formula	space group	system	functional	thermopower at 600 K for electron doping of 10²¹ cm⁻³ within the constant scattering time approximation [μV K⁻¹]	electron transport effective mass at 600 K and a carrier density of 10²¹ cm⁻³ [mₑ]	electron complexity factor at 600 K and n = 10²¹ cm⁻³	maximum n-type power factor at 600 K (τ = 10 fs) [μW/(cm K²)]	n-type PF_max (best axis, 600 K, τ = 10 fs) [μW/(cm K²)]	thermoelectric power factor (PF) anisotropy ratio, best/worst axis, with electron doping optimized for the best axis (T = 600 K)
NaTlGa2Te4	P4/mcc	temperature: 600, bands: hse06, doping: 21	Boltzmann transport at a constant relaxation time (r2SCAN's bands fitted to HSE06's, with spin-orbit coupling)	-46	0.61	1.4	17.3	26.2	2.0
Tl9BiTe6	I4/m, no. 87	temperature: 600, bands: hse06, doping: 21	Boltzmann transport at a constant relaxation time (r2SCAN's bands fitted to HSE06's, with spin-orbit coupling)	-59	0.62	2.1	22.7	26.8	1.3